First-principles data

PdSnSe2 in Pmn21, no. 31
functional: r2SCAN
volume-normalised absorption cross-section of a small spherical particle in water over 400–700 nm: 13 μm²/μm³
volume-normalised absorption cross-section of a small spherical particle in water over 700–1350 nm: 4.7 μm²/μm³

ZrTiAg4 in P4/mmm
functional: r2SCAN
volume-normalised absorption cross-section of a small spherical particle in water over 400–700 nm: 18 μm²/μm³
volume-normalised absorption cross-section of a small spherical particle in water over 700–1350 nm: 4.7 μm²/μm³

NdPd2Ge in Pnma, no. 62
functional: r2SCAN
volume-normalised absorption cross-section of a small spherical particle in water over 400–700 nm: 16 μm²/μm³
volume-normalised absorption cross-section of a small spherical particle in water over 700–1350 nm: 4.5 μm²/μm³

NiGe in C2/m
functional: r2SCAN
volume-normalised absorption cross-section of a small spherical particle in water over 400–700 nm: 17 μm²/μm³
volume-normalised absorption cross-section of a small spherical particle in water over 700–1350 nm: 5.3 μm²/μm³

Fe2Pd3Ag in P4/mmm, no. 123
functional: r2SCAN
volume-normalised absorption cross-section of a small spherical particle in water over 400–700 nm: 16 μm²/μm³
volume-normalised absorption cross-section of a small spherical particle in water over 700–1350 nm: 5.4 μm²/μm³

LaCo3Ga2 in P6/mmm
functional: r2SCAN
volume-normalised absorption cross-section of a small spherical particle in water over 400–700 nm: 15 μm²/μm³
volume-normalised absorption cross-section of a small spherical particle in water over 700–1350 nm: 4.4 μm²/μm³

ordered ScSe0.25S0.75 in P63/mmc, no. 194
functional: r2SCAN
volume-normalised absorption cross-section of a small spherical particle in water over 400–700 nm: 47 μm²/μm³
volume-normalised absorption cross-section of a small spherical particle in water over 700–1350 nm: 4.8 μm²/μm³

Ca2IrAl3 in R-3m
functional: r2SCAN
volume-normalised absorption cross-section of a small spherical particle in water over 400–700 nm: 24 μm²/μm³
volume-normalised absorption cross-section of a small spherical particle in water over 700–1350 nm: 5.4 μm²/μm³